First-principles data

crystal  symmetry  theory  remark  calculated absorption onset energy minus bandgap [eV]  energy at which direct absorption first reaches 10 per micrometre [eV]  589 nm absorption coefficient due to k-conserving transitions [per μm]  ideal solar cell efficiency for a 0.5 μm thick absorber with direct absorption only [%]
NaTl2NbSe4  I-4  r2SCAN+rVV10 shifted to the HSE06 gap  -  0.07  2.60  0.00  11.9
Li7NpS6  R3  r2SCAN shifted to the HSE06 gap  -  0.04  2.63  3.7  21.5
Hg2CdS3  Cc  r2SCAN+rVV10 shifted to the HSE06 gap  -  0.02  2.23  9.3  30.2
V5O12  P2_1/c  r2SCAN+U shifted to the HSE06 gap  -  0.05  2.25  8.1  20.4
HgSnBrCl  Pm  r2SCAN+rVV10 shifted to the HSE06 gap  -  0.41  2.42  2.1  16.4
Ca3CoN3  P6_3/m  r2SCAN shifted to the HSE06 gap  -  0.07  2.19  0.00  19.4
CsCaTiBr6  C2  r2SCAN+U+rVV10 shifted to the HSE06 gap  -  0.16  4.05  0.00  1.9
Tl3Sm2ErSe6  C2/m  r2SCAN+rVV10 shifted to the HSE06 gap  4f levels left out  1.05  3.42  0.00  4.8
AgMg2GaSe4  I-42m  r2SCAN+rVV10 shifted to the HSE06 gap  -  0.10  3.53  0.00  10.1
Pb4SeBr6  Imm2  r2SCAN+rVV10 shifted to the HSE06 gap  -  0.10  3.28  0.00  6.7
BiInS  C2/m  r2SCAN+rVV10 shifted to the HSE06 gap  -  0.07  2.01  12  28.5
Ba5Sb3  P6_3/mcm  r2SCAN+rVV10 shifted to the HSE06 gap  -  0.42  1.59  32  5.4